Calculated properties

Q: What does PBEsol ΔSCF on r2SCAN+rVV10 geometries give for a surface Ru atom (bonded to 9 Ru, and to I and Ti of the adsorbate; 1.1 Å below the adsorbate-free surface's top heavy atom; one of 2 alike) beside intact adsorbed TiI4 on Ru(0001) with one hcp-bound O atom per four top-layer Ru atoms (2×2 periodicity) (θ = 0.99 nm⁻²) (remark: its lab check passed, but had no case like this; partly dissociated, with a bond stretched by over 18%; at best metastable, as a reacted form is lower; a bond of the surface opens)?
A: The Ru 3d5/2 XPS peak position on a Fermi-referenced binding-energy scale calibrated with one measured line is 279.77 eV and the Ru 3d5/2 relative binding energy (substrate line set to zero) is -0.23 eV.